## CoHfSi2Zr [No. 12], (010) facet, 7.7 Å film
BEEF-vdW results
density of electronic states g(E) within roughly 0.2 eV on either side of the Fermi level: 0.945 states/eV per atom

## MgMnPd6 [No. 107], (100) facet, 7.8 Å film
AM05 results
net magnetization: 0.58 μB per atom

## InBP2 [R3m], Ga substituting for In (site 2 of 2), 1 in 8
DFT-PBEsol results
density of electronic states g(E) within roughly 0.4 eV on either side of the Fermi level: 0.124 states/eV per atom

## RuTaTi4 [No. 12], Hf_Ti center (next to 1 Ru), 1 in 24
rev-vdW-DF2 results
density of electronic states g(E) within roughly 0.4 eV on either side of the Fermi level: 1.183 states/eV per atom

## W2S3Se [P21/m]
vdW-DF-cx results
calculated Eg^dir: 1.478 eV

## HfSe10Sn4 [No. 164], S_Se center (site 2 of 5), 10% S
HSE06+D3 results
calculated largest energy gap near the Fermi level: 1.386 eV
calculated HOMO-LUMO energy gap ΔEHL: 1.386 eV

## CN3Nb2V2 [No. 156], (11-20) facet, 4.3 Å film
PBEsol+DMFT results
highest long-lived on-site d-electron moment in the paramagnetic (PM) phase: 0.499 Bohr magnetons
largest instantaneous d-shell magnetic moment: 1.825 Bohr magnetons
effective mass enhancement: 1.298

## ordered In0.2Al0.8N [No. 44], Va_N^0 center (next to 2 Al and 2 In), 50-atom cell, from the pure elements
DFT-r2SCAN results
energy of formation: 3.42 eV

## AsGeW [No. 12]
DFT-r2SCAN results
shortest interatomic distance: 2.428 Å

## VMnFeCo [F-43m], neutral Fe vacancy, 32-atom cell, from the pure elements
PET-OMat-S (machine-learned potential) results
energy of formation: 2.26 eV

## CaCu2O3 [No. 59], Pb_Cu center, 1 in 16
HSE12s results
density of electronic states g(E) within roughly 0.4 eV on either side of the Fermi level: 0.189 states/eV per atom

## CsO6Te2 [No. 227], Te_i^0 center, 36-atom cell
DFT-r2SCAN results
largest displacement of a host atom: 1.247 Å